Simulation summary

Compound & Symmetry & System & Functional & Remark & Result \\
\hline
bare ($\bar{1}$11) surface of monoclinic HfO$_{2}$ & - & F atom (in ClF; bonded to Cl) of reacted ClF3 (split into ClF (on O) and 2 × F (on Hf)), θ = 0.76 nm⁻² & r²SCAN+rVV10 & other products may be lower & bonded F–Cl distance 1.67 Å; perpendicular height above the outermost heavy atom of the adsorbate-free substrate 3.1 Å \\
Si(111) with every atop Si site capped by one H atom & - & ordered monolayer of the alkene C14H28 (Si-H* + R-CH=CH2 → Si-CH2CH2R*, R = dodecyl), molecular coverage 3.91 nm⁻², 2 per periodic cell & rev-vdW-DF2 & this kind of calculation missed its lab check & monolayer thickness (top atom of the uncoated surface to top atom of the molecules, excluding H) 12.7 Å \\
the reaction RuO3(OH)* → RuO4* + H* on Ru(10-15) & - & - & harmonic transition-state theory on optB88-vdW//rev-vdW-DF2 & the same calculation in rev-vdW-DF2 missed its lab check on barriers & 200 °C forward rate constant, log10(k/s⁻¹) 3.5; 300 °C forward rate constant, log10(k/s⁻¹) 5.1; 400 °C forward rate constant, log10(k/s⁻¹) 6.3; log10 of the site-normalized backward rate constant in s⁻¹ at unit coverages, 300 °C 3.3 \\
non-crystalline SiO$_{2}$ with 4.1 surface OH groups per square nanometer & - & Mo(CO)6 adsorbed on a full inhibitor layer of 1,2,4-triazole (bound by triazole + OH* → C2H2N3* + H2O; 3.4 per nm²), less one molecule per cell,, 1.45 nm² surface unit cell & r²SCAN+rVV10 & one patch of a glass that a learned potential made; the slab has a lower form & d(O_mol···H_inh), shortest 2.48 Å; vertical position of the precursor's Mo atom relative to the topmost non-hydrogen atom of the unperturbed layer, positive above 0.4 Å; net Bader charge on the adsorbed molecule -0.02 e \\
fluorinated (110) surface of rutile SnO$_{2}$ bearing 9.3 F atoms per nm² & - & reaction Sn* + 4 F* + 3 Hhfac(g) → Sn vacancy + SnF(hfac)3(g) + 3 HF(g) at a top Sn atom (originally bonded to 5 O and 1 F), surface unit cell of 1.29 nm² & rev-vdW-DF2//r²SCAN+rVV10 & r2SCAN+rVV10 missed its lab check on which materials etch; sensitive to the slab's thickness & energy of the overall reaction per atom removed 4.49 eV \\
the gas-phase dissociative ionization e⁻ + CrBr → Cr + Br⁺ + 2 e⁻ & - & - & B2GP-PLYP-D3(BJ)//ωB97X-D3(BJ) & not checked against measurements; includes a large, rough spin-orbit shift & thermochemical threshold E$_{th}$(0 K) 15.00 eV \\
monoclinic ZrO$_{2}$ & - & point defect Sr$_\text{Zr}$, net charge -2 e & r2SCAN & - & Bader charge of one O atom 2.3 Å from the defect center (lower value of the 2 types at that distance) -1.35 e; 2-atom average QTAIM charge for the higher-valued of 2 kinds of O site 2.3 Å from the defect centre -1.29 e; mean Bader charge on the 2 O atoms in the lower-valued of 2 groups at 2.4 Å from the defect centre -1.35 e; O QTAIM charge (single atom, 2.4 Å from the defect centre, higher-valued of 2 site types there) -1.29 e; q$_{Bader}$(O) for one atom 2.5 Å from the defect center -1.36 e; Zr Bader charge (mean of 2 atoms, 3.4 Å from defect centre) 2.65 e \\
NH$_{3}$* → NH$_{2}$* + H* on Rh(111) precovered with 6.0 N/nm² & - & 1.01 nm² surface supercell & harmonic transition-state theory on RPBE//rev-vdW-DF2 & the layer has a lower arrangement that the search missed & 200 °C forward rate constant, log10(k/s⁻¹) -4.4; 300 °C forward rate constant, log10(k/s⁻¹) -1.3; 400 °C forward rate constant, log10(k/s⁻¹) 0.9; log10 of the reactive sticking probability at 300 °C, assuming no blocking by the layer -11.1 \\
asymmetric 90° grain boundary (1 -1 0)/(0 0 -1) in D023 Al3Zr & - & - & PBEsol & not checked against measurements & grain boundary energy 1 J/m² \\
zinc-blende SiGe & F$\bar{4}$3m & point defect Fe$_\text{Si}$, ordered alloy, total magnetic moment 4 μB for q = 0 and 5 μB for q = -1 & HSE06 & the spin is unsure; such values missed their lab check & free-to-bound emission linewidth at 0 K (electron capture in charge state 0) 0.08 eV; PL FWHM (0 K, hole capture, initial charge -1) 0.05 eV \\
OH-terminated α-Al$_{2}$O$_{3}$(0001) with 15.3 bridging OH nm⁻² & - & band of the bend of OH bonded to two Al and Hf (the lower in wavenumber of 2 such; one mode per cell) at the reacting site after the step O-H* + HfI4 → O-HfI3* + HI, 1.4 nm² supercell & rev-vdW-DF2 & not checked against measurements; the product may have lower forms & out-of-plane IR intensity per cell 62 km/mol \\
gas-phase dissociative electron attachment e⁻ + Li(dmae) → Li + dmae⁻ & - & dmae: 2-dimethylaminoethoxo & r²SCAN-D4//ωB97X-D3(BJ) & not checked against measurements & thermochemical threshold E$_{th}$(0 K) 2.30 eV \\
amorphous InGaZnO4 of low density (4.75 g/cm³) & - & O atom (bonded to 2 In and 1 Zn; 2.53 Å from the defect) at an O vacancy holding two H (charge 0; as two H on metals; the missing O was bonded to 2 In, 1 Ga and 1 Zn; nearest metals Zn at 2.0 Å, Ga at 2.4 Å, In at 2.5 Å, In at 2.5 Å and Ga at 3.3 Å) & r2SCAN & such values missed their lab check; a learned potential made the glass & C_Q(¹⁷O) 5.51 MHz; EFG tensor asymmetry 0.65 \\
CH3NH adsorbed on Si-terminated Mo5Si3(110) & - & - & optB88-vdW//rev-vdW-DF2 & the same calculation in rev-vdW-DF2 missed its lab check & formation energy relative to CH$_{4}$(g), NH$_{3}$(g) and H$_{2}$(g) -0.47 eV \\
single oxygen atom on a pristine suspended graphene membrane & - & at the transition state for permeation & r²SCAN+rVV10 & bonds of the sheet break open & distance from the midplane of the sheet 0.00 Å; Bader net charge Q_O -1.38 e; magnetic moment in the PAW sphere of O 0.00 μB; smallest separation between the guest oxygen and any carbon atom of the host sheet 1.25 Å; maximum atomic displacement in the sheet 0.73 Å; sheet distortion energy ΔE$_{dist}$ 7.97 eV \\
the reaction NbCp(CO)2* → Nb(CO)2* + (Cp)* on Si-terminated NbSi2(10-12) & - & - & RPBE//rev-vdW-DF2 & a much lower path may exist; DFT didn't follow the whole path & activation barrier relative to the adsorbed reactant 1.96 eV \\
Si substituting for Mo at the Σ5 (310)[001] symmetric tilt grain boundary in bcc Mo & - & one Si atom per 0.31 nm² of boundary, pulled along its normal at 0 K with the lateral lattice held, 52-site bicrystal 5.2 Å across at its narrowest with boundaries 13 Å apart, strain counted from the clean bicrystal's length, tension positive & PBEsol & - & axial stress at an applied strain of 0% 3.4 GPa; axial stress at an applied strain of 3% 13.4 GPa; axial stress at an applied strain of 6% 21.6 GPa; axial stress at an applied strain of 9% 27.8 GPa; axial stress at an applied strain of 12% 30.0 GPa \\
SrTiO$_{3}$ (perovskite) & - & (001) film at +1% biaxial strain, space group Ima2 & HSE06 on r²SCAN+rVV10 geometries & not checked against measurements & theoretical electronic band gap 3.62 eV \\
an O vacancy with added N near the interface of amorphous Al2O3 on bixbyite In2O3(001) & - & 4.7 Å into the bixbyite In2O3 from interface 1 & r2SCAN & one site in one model; the same calculation in HSE06 missed its lab check & +2/0 transition level above the VBM of bixbyite In$_{2}$O$_{3}$ 0.35 eV; 0/-1 transition level above the VBM of bixbyite In$_{2}$O$_{3}$ 1.25 eV \\
AlAs & - & point defect Cr$_\text{Al}$ & r2SCAN & - & number of unpaired electrons in the +1 charge state 2; number of unpaired electrons in the 0 charge state 3; number of unpaired electrons in the -1 charge state 4; μ_Cr in the PAW sphere at defect charge state q = +1 2.61 μ_B; μ_Cr in the PAW sphere at defect charge state q = 0 2.96 μ_B; μ_Cr in the PAW sphere at defect charge state q = -1 3.29 μ_B \\
gaseous Mo(CO) & - & name: carbonylmolybdenum & CCSD(T)//ωB97X-D3(BJ) & - & VIE 6.69 eV; adiabatic ionisation energy 6.28 eV \\
second intermediate in the aqueous cleavage of the Si-N bond of Si(NH2)3-NHSiH3 (a cluster model of silicon nitride) by HF with acetic acid & - & 3 further explicit waters, etchant at 1 mol/L, its parts already together, associative path; at this point: adduct & ωB97M-V/SMD//B3LYP-D4 & - & Wiberg bond index of the Si–N bond to the leaving group 0.52; central Si atomic charge (IAO) 1.78 e; IAO partial charge of the leaving nitrogen atom -0.97 e; Wiberg bond index of the newly formed Si–F bond 0.50 \\
gas-phase ligand exchange RhCp(CO)2 + Al(CH3)3 → Rh(CH3)(CO)2 + Al(CH3)2Cp & - & - & ωB97X-D3(BJ) & - & change in entropy from reactants to products at 298 K and 1 bar 22.0 J/(mol K); ΔZPVE from reactants to products -1.2 kJ/mol \\
CdTe & F$\bar{4}$3m & shear plane (111), shear direction [1$\bar{1}$0], remaining stresses zero & r2SCAN & - & interatomic distance of the most elongated Cd-Te neighbor pair at 38.5% applied shear strain 2.927 Å; interatomic distance of the most elongated Cd-Te neighbor pair at 40.2% applied shear strain 2.934 Å; interatomic distance of the most elongated Cd-Te neighbor pair at 42% applied shear strain 2.942 Å \\